1. O dangling bond (backed by two Al) with Cl in place of the O near the interface of amorphous Al2O3 on monolayer MoS2, 2.0 Å deep in a-Al2O3, measured from interface 2: HISS (remark: one site in one model; not checked against measurements) passivation reaction energy (negative if exothermic) exchanging atoms with Cl2 molecules and O2 molecules (Fermi level at mid-gap of monolayer MoS2) -0.47 eV